Computed values

In4N3P (space group Pm), neutral P interstitial, 32-atom cell, from the pure elements; DFT (PBEsol); formation energy 2.0 eV
IrCuAl2 (space group Fm-3m, No. 225), neutral Ir-on-Cu antisite defect, pure-element reservoirs, 32-atom supercell; MS-PBEl (remark: doubtful: it includes the strain energy of another functional's geometry); formation energy -1.6 eV
Ba2IrAgC (space group P4/mmm, No. 123), neutral vacant C site, pure-element reservoirs, 30-atom supercell; r2SCAN meta-GGA; formation energy 1.2 eV
Ta3Mo5 (space group P4/mmm, No. 123), neutral Ta-on-Mo antisite defect (next to 8 Mo), 32-atom supercell, Ta-rich conditions; MACE-MPA-0 (machine-learned potential); formation energy -0.5 eV
Y2Ge2Bi (space group P4/mbm, No. 127), neutral Y-on-Bi antisite defect, pure-element reservoirs, 30-atom supercell; r2SCAN meta-GGA; formation energy -1.4 eV
1T-PtSe2 (space group P-3m1), neutral O interstitial, 27-atom cell, Se-rich; vdW-DF-C09 (remark: doubtful: it includes the strain energy of another functional's geometry); formation energy 0.1 eV
SrLaRu2Ge2 (space group P4mm), neutral Ru-on-La antisite, 24-atom cell, from the pure elements; DFT-LDA (remark: doubtful: it includes the strain energy of another functional's geometry); formation energy 4.5 eV
Sc2CS (space group R-3m), neutral S vacancy, 28-atom cell, from the pure elements; r2SCAN meta-GGA; formation energy 4.4 eV
Y3NbO7 (space group C222_1, No. 20), neutral vacant Nb site, pure-element reservoirs, 44-atom supercell; DFT (PBEsol); formation energy 16.2 eV
BaPd6Si4 (space group P-6m2), neutral Si vacancy (9-fold site), 33-atom cell, from the pure elements; r2SCAN+D3(BJ)+SOC (remark: doubtful: it includes the strain energy of another functional's geometry); formation energy 2.1 eV
Y2SnC (space group R-3m), neutral H interstitial, 28-atom cell, from the pure elements; MACE-MPA-0 (machine-learned potential); formation energy -0.4 eV
Ga3Al3P4As2 (space group Cm, No. 8), neutral vacant Al site (next to 4 P), pure-element reservoirs, 36-atom supercell; HSE06 hybrid DFT (remark: doubtful: it includes the strain energy of another functional's geometry); formation energy 5.7 eV
BiTaO4 (space group Pnc2, No. 30), neutral Bi-on-Ta antisite defect, pure-element reservoirs, 24-atom supercell; r2SCAN meta-GGA; formation energy 7.9 eV
Ge5Si2C9 (space group Pm, No. 6), neutral Ge self-interstitial, pure-element reservoirs, 32-atom supercell; DFT (PBEsol) (remark: doubtful); formation energy 3.0 eV
MoMn2B4 (space group Immm), neutral B vacancy (9-fold site), 35-atom cell, from the pure elements; HSE06 hybrid DFT (remark: doubtful: it includes the strain energy of another functional's geometry); formation energy 1.0 eV
Sr2InSn (space group Fm-3m, No. 225), neutral vacant Sn site, pure-element reservoirs, 32-atom supercell; DFT (PBEsol) (remark: doubtful); formation energy 1.6 eV